Computed values

monoclinic SnZrSr2O6 [C2/m, monoclinic], -0.75% isotropic strain within the (001) plane
functional: PBE
effective mass of electrons: 0.49 m₀